At the RPBE//r²SCAN+rVV10 level, the reaction Zr* + 4 F* + 2 Si(CH3)3(OCH3)(g) → Zr vacancy + ZrF2(OCH3)2(g) + 2 SiF(CH3)3(g) at a top Zr atom (originally bonded to 6 F; already out on the surface, 6.4 Å from its lattice site) on fluorinated monoclinic ZrO$_{2}$(-111) surface at a F coverage of 18.0 nm⁻² (in a rebuilt form of the surface, 1.33 nm² cell) (remark: r2SCAN+rVV10 missed its lab check on which materials etch; the surface has many rebuilt forms, and lower ones may exist; the surface is metastable, as it has a lower form) shows a ΔE$_{rxn}$ per atom removed (overall reaction) of 0.59 eV.
According to r²SCAN+rVV10, the reaction Sc* + 3 F* + 3 Si(CH3)3(OCH3)(g) → Sc vacancy + Sc(OCH3)3(g) + 3 SiF(CH3)3(g) at a top Sc atom (originally bonded to 6 F) on ScF3(100) at its sixfold site (1.62 nm² cell) (remark: this method missed its lab check on which materials etch; includes a rearrangement of the surface; the vacancy's form may be peculiar to r2SCAN+rVV10) has a ΔE$_{rxn}$ per atom removed (overall reaction) of 4.55 eV.
At the rev-vdW-DF2//r²SCAN+rVV10 level, the etch reaction LaCl3(s) + 2 NH3(g) → LaCl(NH2)2(g) + 2 HCl(g) of solid LaCl$_{3}$ [P63/m] (remark: only r2SCAN+rVV10 has a lab check's verdict) shows a ΔE$_{rxn}$ per atom removed (overall reaction) of 5.93 eV.
According to RPBE//r²SCAN+rVV10, the reaction Y* + 3 F* + 3 HCl(g) → YCl3(g) + 3 HF(g) at the added Y atom (originally bonded to 6 F) on YF$_{3}$(010) with one added YF$_{3}$ unit (1.66 nm² cell) (remark: r2SCAN+rVV10 missed its lab check on which materials etch) has a ΔE$_{rxn}$ per atom removed (overall reaction) of 2.19 eV.
At the rev-vdW-DF2//r²SCAN+rVV10 level, the reaction Zr* + 4 F* + iPrOH(g) → Zr vacancy + ZrF3(OiPr)(g) + HF(g) at a top Zr atom (originally bonded to 6 F) on β-ZrF$_{4}$(100) surface (1.54 nm² cell) (remark: r2SCAN+rVV10 missed its lab check on which materials etch) shows a ΔE$_{rxn}$ per atom removed (overall reaction) of 2.88 eV.
According to RPBE//r²SCAN+rVV10, the etch reaction CuBr(s) + pyridine(g) → CuBr(py)(g) (py = pyridine) of solid CuBr [F-43m] (remark: only r2SCAN+rVV10 has a lab check's verdict) has a ΔE$_{rxn}$ per atom removed (overall reaction) of -0.36 eV.
According to RPBE//r²SCAN+rVV10, the reaction In* + 3 F* + 2 NH3(g) → In vacancy + InF(NH2)2(g) + 2 HF(g) at a top In atom (originally bonded to 3 O and 3 F) on surface-fluorinated bixbyite In$_{2}$O$_{3}$(111) (F coverage: 3.4 atoms/nm²) (1.78 nm² cell) (remark: r2SCAN+rVV10 missed its lab check on which materials etch) has a ΔE$_{rxn}$ per atom removed (overall reaction) of 4.77 eV.
At the RPBE//r²SCAN+rVV10 level, the reaction Ga* + 3 F* + 3 Hdmae(g) → Ga vacancy + Ga(dmae)3(g) + 3 HF(g) (dmae = 2-dimethylaminoethoxide) at a top Ga atom (originally bonded to 3 F and 2 O) on fluorinated beta-Ga$_{2}$O$_{3}$(010), 11.6 F/nm² (1.37 nm² cell) (remark: r2SCAN+rVV10 missed its lab check on which materials etch; the surface is metastable, as it has a lower form) shows a ΔE$_{rxn}$ per atom removed (overall reaction) of 2.73 eV.
At the ωB97M-V//r²SCAN+rVV10 level, the reaction Hf* + 4 F* + HI(g) → Hf vacancy + HfF3I(g) + HF(g) at a top Hf atom (originally bonded to 6 F) on amorphous HfOF$_{2}$ (1.39 nm² cell) (remark: r2SCAN+rVV10 missed its lab check on which materials etch; one site of one small amorphous model) shows a ΔE$_{rxn}$ per atom removed (overall reaction) of 3.38 eV.
According to HSE06-D3(BJ)//r²SCAN+rVV10, the reaction Ag* + Cl* + THF(g) → Ag vacancy + AgCl(THF)(g) at a top Ag atom (originally bonded to 4 Cl) on (100) facet of AgCl (1.81 nm² cell) (remark: not checked against measurements; the whole slab distorted, so it may not be the real surface) has a ΔE$_{rxn}$ per atom removed (overall reaction) of 1.96 eV.
At the RPBE//r²SCAN+rVV10 level, the reaction Sr* + 2 F* + Hdmae(g) → Sr vacancy + SrF(dmae)(g) + HF(g) (dmae = 2-dimethylaminoethoxide) at a top Sr atom (originally bonded to 7 F) on SrF2(111) (1.29 nm² cell) (remark: r2SCAN+rVV10 missed its lab check on which materials etch) shows a ΔE$_{rxn}$ per atom removed (overall reaction) of 5.56 eV.
According to rev-vdW-DF2//r²SCAN+rVV10, the etch reaction CuCl(s) + 2 pyridine(g) → CuCl(py)2(g) (py = pyridine) of bulk CuCl [F-43m] (remark: only r2SCAN+rVV10 has a lab check's verdict) has a ΔE$_{rxn}$ per atom removed (overall reaction) of -0.20 eV.